Ga2PSCl in P3m1, no. 156; r²SCAN+D4; crystal density: 3.56 g cm⁻³; E_compound − E_competing phases: 37 meV per atom
Ba2CuO2Br in R-3m, no. 166; optB86b-vdW; crystal density: 4.84 g cm⁻³; E_compound − E_competing phases: -21 meV per atom
Au-Cd compound Au3Cd in I4/mmm, no. 139; r²SCAN; crystal density: 16.19 g cm⁻³; E_compound − E_competing phases: -6 meV per atom; E_coh: 2.99 eV atom⁻¹; N(EF): 0.27 per eV per atom
BiHg2Cl5 (bismuth mercury chloride) in Pmc2_1, no. 26; r²SCAN; crystal density: 5.06 g cm⁻³; E_compound − E_competing phases: 79 meV per atom; E_coh: 2.06 eV atom⁻¹